Simulation summary

Crystal & Symmetry & Functional & Result \\
\hline
RhPt12Ga3 & P4/mmm & DFT (r2SCAN) & mean Rh Bader volume 13.4 Å3; mean Pt Bader volume 16.3 Å3; mean Ga Bader volume 10.2 Å3 \\
orthorhombic LaScNi2Si4 & Amm2 & DFT (r2SCAN) & Ni 3d PDOS per atom integrated over occupied states 8.9; occupied Ni 3d band center relative to the Fermi level -2.63 eV; Si 3p PDOS per atom integrated over occupied states 3.0; occupied Si 3p band center relative to the Fermi level -3.74 eV \\
trigonal BiNiV2O8 & P-3m1 & r2SCAN+U & mean atoms-in-molecules (AIM) charge on Bi 2.21 e; mean atoms-in-molecules (AIM) charge on Ni 1.45 e; mean atoms-in-molecules (AIM) charge on V 2.27 e; mean atoms-in-molecules (AIM) charge on O -1.03 e \\
monoclinic RbCd3V3O11 & P21/c & DFT (r2SCAN) & E_form -2.19 eV atom⁻¹ \\
Ba8Au3Si43 & R32 & DFT (r2SCAN) & nearest-neighbour Si–Si distance 2.32 Å; shortest Au–Si bond length 2.45 Å; shortest Ba–Si bond length 3.30 Å \\
trigonal PbInPuBr6 & P-31c & r2SCAN+U & energy above the convex hull 12 meV atom⁻¹; mass per unit volume 4.92 g/cm³ \\
orthorhombic PbH4Se & Cmcm & r2SCAN+rVV10 & V_zz(Pb) 22.1 ×10²¹ V/m²; lead electric field gradient (EFG) asymmetry parameter 0.59; V_zz(Se) 5.80 ×10²¹ V/m²; selenium electric field gradient (EFG) asymmetry parameter 0.14 \\
ErSnGe & Cmcm & DFT (r2SCAN) & E_form -0.65 eV atom⁻¹ \\